Calculated properties

## K2UO4 (space group I4/mmm), (001) surface, 19.8 Å film
HSEsol results
VBM depth below vacuum: 4.85 eV

## tetragonal NbNi14Zn (space group #123), Zn_Ni^0 defect (site 3 of 5), periodic cell with 32 atoms
r2SCAN results
DOS near E_F (about ±0.4 eV): 0.921 states/eV per atom
spin polarisation of the electronic states near the Fermi level: -63.73 %
total spin moment per cell: 12.11 μ_B
maximum local spin moment: 0.929 μ_B

## BaCaIrZn6 (space group P3m1)
r2SCAN results
remark: doubtful: the cell and its end members may not have kept one structure
E_mix (ref. Ca2IrZn6 and Ba2IrZn6, both P-3m1): 46.20 meV atom⁻¹

## trigonal SrNiTeO6 (space group #149), (11-20) facet, 7.5-Å-thick slab
SCAN+rVV10 results
remark: doubtful: the cells may be in different spin or electronic states, so their differences needn't come from the stated change
VBM depth below vacuum: 6.40 eV

## B2NP (space group P-4m2)
sX-LDA results
calculated width of the largest electronic gap close to E_F: 1.647 eV
calculated HOMO-LUMO gap: 1.647 eV

## orthorhombic Cs2ZnS2 (space group #72), V_Cs^0 defect, periodic cell with 30 atoms
HISS results
calculated width of the largest electronic gap close to E_F: 3.024 eV
calculated HOMO-LUMO gap: 0.891 eV
total spin moment per cell: 1 μ_B
maximum local spin moment: 0.381 μ_B

## Ti5TaCo6 (space group Cmmm), (010) surface, 12.5 Å film
r2SCAN results
remark: doubtful
calculated bandgap: 0.00 eV

## SrZn2As2, thin film exposing the (100) face, roughly 8 angstroms thick, using the ordered phase's crystallographic axes, outermost arsenic atoms replaced by phosphorus
PBEsol results
electron affinity: 3.52 eV

## tetragonal Sr2Au4InGa3 (space group #115), Au_i^0 defect, periodic cell with 30 atoms
r²SCAN+SOC results
DOS near E_F (about ±0.4 eV): 0.387 states/eV per atom

## Y3NiTe (space group P21/m)
PBEsol+DMFT results
maximum long-time d-shell magnetic moment in the paramagnetic phase: 0.042 μ_B
max. d-shell μ_inst: 1.019 μ_B
quasiparticle mass renormalization: 1.037

## rhombohedral Sr4N2BrI (space group #166), V_Sr^0 defect (site 1 of 2), 32-atom supercell, referenced to the pure elements
LDA results
remark: doubtful: it includes the strain energy of another functional's geometry
energy of formation: 5.38 eV

## rhombohedral BaScB2O6 (space group #148)
HSE06 results
DOS near E_F (about ±0.4 eV): 0.334 states/eV per atom

## rhombohedral CaZnAsH (space group #166), Ca_i^0 defect, periodic cell with 56 atoms
WC results
remark: doubtful
total spin moment per cell: 0.000 μ_B

## Sn12GeSiO16 (space group P3m1), neutral O vacancy (site 6 of 8), 30-atom cell
GW (G₀W₀@HSE06) results
calculated width of the largest electronic gap close to E_F: 1.867 eV
calculated HOMO-LUMO gap: 1.867 eV

## hexagonal MgO (space group #186), (11-20) facet, 6.5-Å-thick slab
HSE06 results
surface energy σ: 1.41 J/m²
experiment: MgO (Fm-3m): mean surface energy 1 J/m² (298 K)

## orthorhombic Ta3NbO8F4 (space group #25)
HSE06 results
E_mix (ref. TaO2F and NbO2F, both Imma): -0.792 meV atom⁻¹